DFT results

| Formula | Space group | Case | Functional | Formation energy from the elements [eV per atom] |
|---|---|---|---|---|
| ordered MgSe0.5S0.5 | P4/mmm, tetragonal | - | r2SCAN | -1.56 |
| Ti6O7 | P3121 | - | r2SCAN | -2.91 |
| CrCa7Sr8O16 | P-1, triclinic | - | r²SCAN0 | -2.95 |
| Ba4Ge3O10 | C2/c, monoclinic | - | r2SCAN | -2.55 |
| K2CuBi | Cmcm | - | r2SCAN | -0.31 |
| CoGaAl2O6 | Cm | - | r2SCAN | -2.46 |
| ordered Sn0.25Ge0.25Si0.5 | I-42d, tetragonal | - | r2SCAN | 0.10 |
| Ni7Eu3B2 | R-3m, rhombohedral | - | r2SCAN | -0.31 |
| Ga3MgTe4 | P-3m1, trigonal | - | r2SCAN | -0.55 |
| KTi2O2N | P63/mmc | - | r2SCAN | -2.41 |
| Nb3I6F | Cmce, orthorhombic | - | r²SCAN+rVV10 | -0.91 |
| NbSb3N36 | P1, triclinic | no spin | r²SCAN+rVV10 | 0.51 |
| ThOTe | P4/nmm, tetragonal | - | r2SCAN | -2.90 |
| Cs4Te3Se | Cmmm | - | r²SCAN+rVV10 | -1.09 |
| Al3MoZr2 | P63/mmc, hexagonal | - | r2SCAN | -0.46 |
| Co10Ni8Sr5O36 | P-1, triclinic | - | r²SCAN+U | -1.45 |